Q: What does PBEsol give for Th2Al (I4/mcm)?
A: The phonon-limited resistivity at 300 K is 36 μΩ cm.